Simulation summary

compound; symmetry; method; formation energy per atom [eV/atom]
Ga2N3PSc2; I4/mmm; MACE-MPA-0 (machine-learned potential); -0.7